ordered Ga0.75Al0.25P (P-43m), Ar_i center, ordered phase of the alloy by HSE (remark: the carriers may be the host's own; a lower state may be missing; this method missed its lab check) => max. stable charge state q 2 e, lowest stable charge state 0.00 e
ordered Ga0.5Al0.5Sb (P-4m2), Zn_Al center, ordered phase of the alloy by r2SCAN+rVV10 with HSE06 band edges (remark: this method missed its lab check) => max. stable charge state q 0.00 e, lowest stable charge state -1 e
HfZrO4 (P-1), Ag on Zr's site, an ordered alloy by HSE => max. stable charge state q 1 e, lowest stable charge state -3 e
ordered AlSb0.125As0.875 (F-43m), Zr_Al center, ordered alloy, 16e, As×4 at 2.48 Å on average by HSE (remark: a further charge may be stable; this method missed its lab check) => max. stable charge state q 1 e, lowest stable charge state 0.00 e
luzonite Ga3AlAs4 (P-43m), Ag on Al's site, an ordered alloy by HSE => max. stable charge state q 0.00 e, lowest stable charge state -2 e
ordered Mg0.75Cd0.25Te (P-43m), As_i center, ordered phase of the alloy by r2SCAN+rVV10 with HSE06 band edges (remark: a lower state may be missing; the guest may have taken a host atom's site) => max. stable charge state q 3 e
ordered Ga0.25Al0.75P (P-43m), K_i center, ordered phase of the alloy by r2SCAN with HSE06 band edges (remark: a lower state may be missing) => max. stable charge state q 1 e, lowest stable charge state 0.00 e
ordered Ga0.875Al0.125As (F-43m), Cl_As center, ordered alloy, 16e, Ga×4 at 2.46 Å on average by r2SCAN with HSE06 band edges (remark: a further charge may be stable) => max. stable charge state q 2 e, lowest stable charge state 0.00 e